Calculated properties

Formula	Space group	Case	Theory	Remark	Result
Ca3In2Si3O12	Ia-3d	Dy on Ca's site, in the growth that favours it most	r2SCAN with HSE06 band edges	further charges may be stable	defect formation enthalpy with the Fermi energy at midgap -0.59 eV
Bi4Ta2O11	P-1	Ti on Ta's site, site 2i at 0.42 0.7 0.69	HSE	-	ε(-/2-) − E_v 3.54 eV; E_c − ε(-/2-) 0.51 eV
CuNi3	No. 187	(10-11)-oriented surface, top layer a half layer of Ni, then Ni and Ni	r²SCAN	-	vacuum work function 4.67 eV
Hg2ZnS3	Cmc21	interstitial H	HSE	-	ε(+/0) − E_v 1.26 eV; E_c − ε(+/0) 0.00 eV
germanium(II) oxide (GeO)	No. 29	chlorine-on-oxygen substitution (Cl_O), at the allowed chemical potentials that minimize its formation energy	r2SCAN+rVV10 with HSE06 band edges	further charges may be stable	defect formation enthalpy with the Fermi energy at midgap 1.93 eV
CrFe2Rh	I4/mmm	(101) surface, ending in Fe over Rh	r²SCAN	-	vacuum work function 4.18 eV
HfO8Zr3	No. 1	hafnium self-interstitial (Hf_i)	HSE	further charges may be stable	ε(+/0) − E_v 4.26 eV; E_c − ε(+/0) 1.30 eV
Os2Si2Yb	No. 139	(101)-oriented surface, top layer a half layer of Yb, then Os	r²SCAN	-	surface relaxation Δz of the outer Yb atoms (relative to the slab center, outward positive) -0.26 Å